First-principles data

crystal, space group, case, method, result
tetragonal Zn4MnTe4S, "I-4, No. 82", -, HSE06, calculated least direct gap 2.52 eV
stannite Cu2HgGeTe4, -, share: 30, HSE06 with 30% exact exchange, band gap by HSE06 with 30% exact exchange 0.52 eV
L21 Ni2TaAl, -, "(110)-oriented surface, spin-paired calculation", r2SCAN, work function 4.48 eV
Na2SnO2, P-1, -, G₀W₀@r2SCAN (with r2SCAN's spin-orbit coupling added), calculated least direct gap by G0W0 with spin-orbit coupling 3.01 eV; calculated excess of the least direct gap over the band gap by G0W0 with spin-orbit coupling 0.13 eV
triclinic Zr15WO32, "P1, No. 1", -, r2SCAN, formation energy -3.60 eV/atom
AlGe, P21/c, -, r2SCAN, bulk modulus 62 GPa
hexagonal PtIn, "P63/mmc, No. 194", (21-30)-oriented surface, r2SCAN, work function 4.33 eV
orthorhombic W3Cr5, "Amm2, No. 38", "(031)-oriented surface, spin-paired calculation", PBEsol, surface energy 3.68 J/m2
cubic CuHg7Cd24Se32, "P-43m, No. 215", -, r2SCAN+rVV10, net magnetic moment 0.00 μB/atom
hexagonal ZrAuAl, "P63mc, No. 186", (20-23)-oriented surface, r2SCAN, surface energy 1.84 J/m2
tetragonal Mg4NiRh, "I422, No. 97", "(110)-oriented surface, spin-paired calculation", r2SCAN+rVV10, surface energy 1.34 J/m2
orthorhombic Ca7Ge3N2, "Cmmm, No. 65", -, r2SCAN, volume 22.2 Å³/atom